Computed values

Crystal & Symmetry & Case & Method & Remark & Surface energy σ [J m⁻²] \\
\hline
LaPdHg & P-62m & (10-10) surface, 6.7 Å film & GGA-PBEsol & - & 1.20 \\
rhombohedral CuAgCo$_{2}$ (11$\bar{2}$0) & R3m & 7.8 Å thick & HSE12s & doubtful: it includes the strain energy of another functional's geometry & 0.74 \\